Sb2Te3, sheet by GGA-PBE → lowest optical phonon at the zone centre (negative if imaginary) 44.21 cm⁻¹
ZrTiN2 [P4/mmm, no. 123] by r²SCAN → lowest optical phonon at the zone centre (negative if imaginary) 225.4 cm⁻¹